Simulation summary

When the sulfur vacancy with an added hydrogen atom near the interface of amorphous HfO2 deposited on monolayer MoS2 (interface 1, 1.5 Å deep in the monolayer MoS2) is calculated with HSE06+D3(BJ) (remark: one site in one model; the passivant doesn't stay bonded at the defect; its depth differs with its charge; a broken-symmetry spin state; this method missed its lab check), the (+1/0) charge transition level above the VBM of monolayer MoS2 is 1.29 eV.